First-principles data

As2Ni2SrTi (R3m) (lattice parameters set to SrTiNi2Sb2 values) was studied in PBE, where its theoretical band gap equals 0.00 eV.

PtS4Sn (P3m1) (-2.4% uniaxial strain parallel to [11-20]) was studied in HSE06@PBE, where its theoretical band gap equals 1.38 eV.

ordered PbHf0.5Ti0.5O3 (Fm-3m) ((001) in-plane biaxial strain of -2.25%) was studied in LDA, where its theoretical band gap equals 2.26 eV.

HfN2Y (P4/mmm) was studied in SCAN, where its theoretical band gap equals 0.00 eV.